Computed values

Li on Ga's site in beta-Ga2O3 [C2/m] (tetrahedral Ga site, charge -2, no free-carrier scattering, 1e20 defects/cm³) was studied in PBEsol (partly with r2SCAN force constants) + T-matrix and Boltzmann transport (remark: the same calculation in r2SCAN missed its lab check on dopants that give free carriers; the defect's scattering is probably a little low; the change in the bonds probably reaches beyond the atoms calculated; the longest shear waves are probably too slow), where its defect contribution to the mean phonon scattering rate at 1 THz equals 0.47 ns⁻¹.
gaseous AlBr2 (name: aluminium dibromide) was studied in ωB97M-V//ωB97X-D3(BJ), where its energy of the optimised cation relative to the vertically ionised molecule equals -0.97 eV and its anion relaxation energy (E_relaxed − E_neutral geometry) equals -0.55 eV.
Within RPBE//rev-vdW-DF2, RhF₆* + AlH₂* → RhF₅* + AlH₂F* on Rh(111) (remark: this method puts whole depositions too far uphill; a bond is so stretched that an adsorbate may be little more than its pieces) is found to have a ΔE_rxn (species adsorbed separately) of -3.03 eV.
O_i near the a-HfO₂/a-InGaZnO₄ interface (1.8 Å into the amorphous HfO2 from interface 1, bonded to 3 Hf at charge +2, bonded to 1 Ga + 2 Hf + 1 In at charge -2) was studied in TASK (remark: one site in one model; a metastable level in HSE06; the defect moves or rebonds away from this site; not converged with the cell's size; the same calculation in HSE06 missed its lab check), where its (+2/+1) charge transition level above the VBM of amorphous InGaZnO₄ equals 1.04 eV.
Within rev-vdW-DF2, Sc(Me-amd)2 adsorbed on Al/Sc-terminated Al3Sc(111) (Me-amd: N,N'-dimethylacetamidinate) is found to have a net Bader charge of the adsorbate of 0.34 e, an adsorption-induced work function shift Δφ for a surface area of 2.03 nm² per adsorbate of -0.83 eV and a highest unscaled harmonic adsorbate frequency ω_max of 3062 cm-1.
Interstitial C in Ru [P63/mmc] (under 1 bar each of CH4 and H2, if no compound forms) was studied in RPBE on rescaled r2SCAN geometries (remark: the same calculation in r2SCAN missed its lab check on heats of solution), where its log₁₀ solubility of C (C/host atomic ratio) at 100 °C equals -28.8, its log₁₀ solubility of C (C/host atomic ratio) at 400 °C equals -13.7 and its log₁₀ solubility of C (C/host atomic ratio) at 800 °C equals -6.4.
Within DFT (r2SCAN), CrB-type ZrAl [Cmcm] (remark: not checked against measurements) is found to have an electron-phonon mass enhancement parameter λ of 0.447, a transport e-ph coupling strength in the a direction, λtr,a of 0.627, a transport electron-phonon coupling constant λtr along b of 0.464, a transport EPC constant λtr (c axis) of 0.453 and an ω_log of 16.4 meV.
The reaction Hf(OiPr)4 → Hf(OiPr)3* + OiPr* (Hf(OiPr)4 = tetraisopropoxohafnium) on wurtzite-structure (B4) CoO(0001) with 5.7 bridging OH per nm², standing in for the native oxide of cobalt (1.40 nm² periodic slab model) was studied in HSE06-D3(BJ)//r2SCAN+rVV10 (remark: r2SCAN+rVV10 missed its lab check on barriers; the saddle may be that of another motion), where its saddle-point energy relative to the isolated reactants equals -1.73 eV.
gaseous IF3 (name: iodine trifluoride) was studied in ωB97X-D3(BJ), where its Hirshfeld charge of the iodine atom equals 0.67 e, its minimum Hirshfeld charge on a single F atom equals -0.26 e and its Hirshfeld charge of the most positive fluorine atom equals -0.15 e.
Within r2SCAN + Landauer transport, Si at the Σ7 (321) symmetric tilt boundary with a [-111] tilt axis in bcc molybdenum (Mo-site substitution, solute areal density 2.69 nm⁻²) (remark: this method missed its lab check on pure metals' clean boundaries; the solute changed the boundary's structure; may not be converged) is found to have a solute-induced increase in specific grain boundary resistance of 0.33 fΩ m², a specific resistance of 1.10 fΩ m², a mean electron reflectance of 56.6 % and a conductance per area from the Landauer formula of 0.5163 ×10¹⁵ S/m².
wz-GaN with a cation-site Er concentration of 41.7% (fully relaxed, single Ga₂₈Er₂₀N₄₈ SQS) was studied in DFT (r2SCAN) (remark: the same calculation in r2SCAN+rVV10 missed its lab check), where its ε∞,⊥ equals 6.00 and its high-frequency dielectric constant parallel to the c axis equals 6.08.
gaseous AlCl(SMe)⁻ (singlet, anion of: chloro(methanethiolato)aluminium) was studied in ωB97X-D3(BJ), where its d(Al–Cl) equals 2.271 Å, its d(Al–S) equals 2.304 Å and its ∠Cl–Al–S equals 95 °.
aqueous Nb–N bond cleavage by H₂O₂ (O–O bond intact) in the NbO(OH)₂-NHNbO(OH)₂ cluster model of an oxidized niobium nitride surface (3 additional explicit H₂O, etchant at 1 mol L⁻¹, path starting with binding of the new group at the metal center) was studied in PBE0-D3(BJ)/SMD//B3LYP-D4 (remark: this method missed its lab check; no saddle was found, so a constrained structure stands in for it; in ωB97M-V/SMD it lies below a neighboring minimum, so is no barrier from that side; includes the metal's uptake of water; the metal may hold too few waters; forms with a further bridge, which can be much lower, were left out), where its Gibbs free energy of TS3 (Nb-N bond cleavage) relative to the separated reactants at 25 °C equals -33.4 kJ mol⁻¹.
Within CCSD(T)//PBE0-D3(BJ), the gas-phase reaction Ir(EtCp)(chd) + H2 → IrH(chd) + EtCpH (chd: 1,3-cyclohexadiene) (remark: not checked against measurements) is found to have a ΔrH(298 K) of 254.3 kJ mol⁻¹.
the gas-phase reaction Si(NHiPr)(NMe2)3 → SiH(NMe2)3 + HN=CMe2 was studied in PBE0-D3(BJ), where its imaginary frequency of the transition state (absolute value) equals 465 cm-1, its length of the C-H bond being cleaved at the first-order saddle point equals 1.946 Å, its length of the Si-N bond being cleaved at the first-order saddle point equals 1.939 Å and its dTS(Si-H), forming bond equals 1.638 Å.
Within TASK on r2SCAN+rVV10 geometries, a wurtzite AlN(0001) film sandwiched between two Ir(111) electrodes under short-circuit boundary conditions (8 cation planes in the film, lattice mismatch taken up by straining the fcc iridium, sharp-interface monodomain model) (remark: the same calculation in HSE06 missed its lab check) is found to have a Φn (P pointing away from the interface) of 4.12 eV, a Schottky barrier for electrons ΦBn (P toward the contact) of 4.33 eV, an EF − EV at the interface that the polarisation points away from of 1.89 eV and an EF − EV at the interface that the polarisation points towards of 1.68 eV.
Within DFT (LDA), lanthanum-doped TiO₂ anatase (2 La in place of titanium and 1 vacant oxygen site in 12 formula units) (lowest in energy of the arrangements tried, cell shape and volume relaxed, space group P1, parent anatase cell axes with a ≤ b) (remark: not checked against measurements; the anatase cell is partly reconstructed; includes local shifts around the defects) is found to have an average polar shift of Ti in the a direction of 0.034 Å, an average polar shift of Ti in the b direction of 0.026 Å, an average polar displacement of Ti along c of 0.009 Å and a P_ion (formal charges) of 12.7 μC cm⁻².
Pca2₁ Hf₀.₅Zr₀.₅O₂ with 6.25% Ti on the cation sites (0 GPa, Hf₁₅Zr₁₅Ti₂O₆₄ quasirandom supercell, single configuration, single domain, 1-axis on the long axis, 3-axis on the polarization vector as defined from cubic fluorite) was studied in DFT (PBEsol) (remark: not checked against measurements), where its second-order elastic constant C44 equals 83 GPa, its second-order elastic constant C55 equals 80 GPa and its second-order elastic constant C66 equals 123 GPa.
Within ωB97X-D3(BJ), the product complex of the gas-phase reaction Hf(N(CH3)2)4 + Si(NH2)4 → Hf(NHSi(NH2)3)(N(CH3)2)3 + HN(CH3)2 (singlet; second reactant: a molecular model of an amino group; surface modeled: silicon nitride) is found to have a S_rel (298 K, 1 bar, separated reactants as zero) of -206.7 J/(mol K), a Hf–Si bond length (additional bond between the reactants) of 3.01 Å, a Mayer bond order of the additional Hf–Si bond between the two reactants of 0.13, a Hf–N bond length (additional bond between the reactants) of 2.44 Å, a Mayer bond order of the additional Hf–N bond between the two reactants of 0.42 and a sum of Hirshfeld atomic charges Σq over the fragment from reactant 1 of 0.01 e.
Within ωB97M-V//ωB97X-D3(BJ), gaseous W(C6H6) (name: (benzene)tungsten) (remark: a ground state's spin is unsure) is found to have a ground-state multiplicity of 3.
Pca2₁ Hf₀.₅Zr₀.₅O₂ with Sc on 12.5% and Ta on 12.5% of the cation sites (stress-free, one Hf₁₂Zr₁₂Sc₄Ta₄O₆₄ SQS, homogeneous ferroelectric reversal, oxygen shifting across the cation planes via the Pbcm phase) was studied in DFT (LDA) (remark: not checked against measurements), where its polarization switching barrier equals 139.5 meV per formula unit, its energy of the polarization-reversed state with respect to the starting state, for a fixed dopant arrangement equals 0.3 meV per formula unit and its spontaneous polarisation along c, taken as half the switched charge equals 67.0 μC cm⁻².
an isolated neutral Fe–I atom pair (lowest-energy state found, zero impact parameter, as a function of c.m. collision energy) was studied in scalar-relativistic CCSD(T) (remark: not checked against measurements), where its internuclear separation at closest approach for E = 1 eV equals 1.948 Å, its internuclear separation at closest approach for E = 3 eV equals 1.807 Å, its internuclear separation at closest approach for E = 10 eV equals 1.620 Å, its internuclear separation at closest approach for E = 30 eV equals 1.393 Å, its internuclear separation at closest approach for E = 300 eV equals 0.870 Å and its internuclear separation at closest approach for E = 1000 eV equals 0.622 Å.
Within r2SCAN+SOC + Boltzmann transport with a constant mean free path, YRhGa [Pnma] (r2SCAN structure, axes b < a < c) (remark: the same calculation in r2SCAN missed its lab check; so anisotropic that a polycrystal's value can lie far from the mean) is found to have an ordinary Hall coefficient R0 at 295 K in a weak field parallel to a (negative for electron-like carriers) of 5.10 ×10⁻¹⁰ m³/C, an ordinary RH at 295 K (H ∥ b, low-field limit, negative if electron-like) of -9.75 ×10⁻¹⁰ m³/C, a RH (ordinary, B → 0, B ∥ c, T = 295 K, negative if electron-like) of 3.23 ×10⁻¹⁰ m³/C and an ordinary Hall coefficient R0 in the weak-field limit at 295 K, averaged over directions (negative for electron-like carriers) of -0.475 ×10⁻¹⁰ m³/C.
Within r2SCAN with HSE06 band edges, interstitial Ni in monoclinic ZrO2 [P21/c] (remark: a lower state may be missing; such peaks were too low in GaN) is found to have a peak emission energy Eem for hole capture at charge +1 (if radiative) of 1.70 eV.
the gas-phase dissociative ionization e⁻ + V(O)Me3 → V(O)Me2⁺ + CH3 + 2 e⁻ was studied in PBE0-D3(BJ)//ωB97X-D3(BJ) (remark: not checked against measurements), where its minimum energy thermochemically required for the reaction at 0 K equals 10.48 eV.
Within RPBE-D3//r2SCAN+rVV10, Mo(CO)₆ at the OH-terminated 4H-SiC(0001) surface, one OH per topmost Si (non-dissociative adsorption, θ = 1.02 nm⁻²) (remark: not checked against measurements; an idealized termination) is found to have an E_ads (negative for stable adsorption) of -0.38 eV.
Within r2SCAN+rVV10//rev-vdW-DF2, Rh(CH₃NC(CH₃)NCH₂)(CO)₂ on Al/Rh-terminated RhAl(110) (remark: the same calculation in rev-vdW-DF2 missed its lab check; some starts fell apart, so it may be short-lived) is found to have a ΔE_form, energy zero set by solid Rh and CH₄, NH₃, H₂O and H₂ gases of 7.32 eV.
Within r2SCAN+rVV10, AlCl₃ adsorbed on an amorphous Si₃N₄ surface carrying 4.3 F and 4.3 NH per nm² (non-dissociative adsorption, θ = 0.86 nm⁻²) (remark: not checked against measurements; one small patch, and a learned potential made the glass; the surface is metastable, as it has a lower form) is found to have an Ead referenced to 0.5 Al₂Cl₆ of -1.03 eV.
Within ωB97X-D3(BJ), gaseous WCl5(SMe)⁺ (doublet, rearranged, cation of: pentachloro(methanethiolato)tungsten) is found to have a Hirshfeld charge of the tungsten atom of 0.47 e, a minimum Hirshfeld charge on a single Cl atom of -0.07 e, a Hirshfeld charge of the most positive chlorine atom of 0.17 e, a Hirshfeld spin density on W of 0.74, a lowest integrated spin density on a single Cl atom (Hirshfeld partitioning) of -0.01 and a maximum Hirshfeld net spin (α − β) at any one chlorine centre of 0.09.
Within rev-vdW-DF2, a bilayer of α-In2Se3-type In2S3 (fourfold side down) on α-In2Se3-type In2S3 (fourfold side up) sliding from AcBbA BaAcB to AcBbA CbBaC stacking (atomic planes listed from the bottom, A/B/C for anions and a/b/c for cations) (remark: not checked against measurements; a layer's own planes slip at some shifts, so it may keep its form only by symmetry) is found to have an in-plane lattice constant held at the single-layer value of 3.891 Å.
The reaction Si-O + HCl → Si-Cl + H-O of one molecule with one Si-O bond in Si₃₂C₁₆O₄₈H₃₂ supercell representing OSG (SiCOH) with one CH₂ bridge per three oxygen bridges (attack on Si bonded to 3 O and 1 C, cleaving one 1.63 Å bond to O that bridges 2 Si at 130°, site chosen for low TS energy) was studied in r2SCAN+rVV10 (remark: the glass is a bond-switching model), where its ZPVE contribution to the reactant-complex energy (w.r.t. the infinitely separated molecule and glass) equals 0.05 eV.
Within rev-vdW-DF2//r2SCAN+rVV10, the reaction [C5H7O2]* + Ru(tmm)(CO)3 → [C5H7O2]Ru(tmm)(CO)2* + CO (Ru(tmm)(CO)3 = tricarbonyl(trimethylenemethane)ruthenium) at a full inhibitor layer of acetylacetone (enol) (bound by Hacac → C5H7O2* + ½ H2; 3.4 per nm²) on pristine TiN(100) (1.78 nm² periodic slab model) (remark: not checked against measurements; from a constrained structure, not a true saddle; its electronic state is in doubt) is found to have an activation barrier from the adsorbed state of 5.37 eV.